First-principles data

When a surface Mo atom (bonded to 10 Mo, and to N of the adsorbate; level with the adsorbate-free surface's top heavy atom) beside reacted trisilylamine (split into H7NSi3 (on Mo) and 2 × H (on Mo)) on clean Mo(110) (0.89 nm⁻² coverage) is calculated with r²SCAN ΔSCF on r²SCAN+rVV10 geometries (remark: its lab check passed, but had no case like this; other products may be lower), the Mo 3d5/2 binding energy (referenced to the Fermi level, calibrated to one measured line) is 227.79 eV, the Mo 3d5/2 chemical shift referenced to the substrate's own Mo 3d5/2 line is -0.11 eV, the Mo 3d5/2 initial-state shift vs. the substrate line is 0.01 eV and the Mo 3d5/2 final-state shift vs. the substrate line is -0.12 eV.
When a Mo atom (bonded to 5 Cl, and to 3 Ru of the surface) of intact adsorbed MoCl5 on clean Ru(0001) (0.99 nm⁻² coverage) is calculated with PBEsol ΔSCF on r²SCAN+rVV10 geometries (remark: its lab check passed, but had no case like this; its calibration, in a metal, may not carry over; about the mean of a spin-split line; less sure for a transition metal in a compound), the Mo 3d5/2 binding energy (referenced to the Fermi level, calibrated to one measured line) is 228.33 eV.
When a Mo atom (bonded to 5 Cl, and to 2 W of the surface) of intact adsorbed MoCl5 on clean W(110) (0.88 nm⁻² coverage) is calculated with RPBE ΔSCF on r²SCAN+rVV10 geometries (remark: its lab check passed, but had no case like this; may be in another magnetic state; its calibration, in a metal, may not carry over; at best metastable, as a reacted form is lower; less sure for a transition metal in a compound), the Mo 3d5/2 binding energy (referenced to the Fermi level, calibrated to one measured line) is 227.91 eV.
We ran HSE06 ΔSCF on r²SCAN+rVV10 geometries on a Mo atom (bonded to 2 O and 2 Cl, and to O of the surface) of intact adsorbed MoO2Cl2 on bare TiO2 anatase (101) surface (0.86 nm⁻² coverage) (remark: its lab check passed, but had no case like this; partly dissociated, with a bond stretched by over 18%; its calibration, in a metal, may not carry over; less sure, as electrons probably drifted into a level that the hole pulls down; functionals disagree widely; less sure for a transition metal in a compound) and found that its Mo 3d5/2 XPS binding energy referred to the vacuum level of the surface before adsorption and calibrated to a single measured peak is 238.83 eV.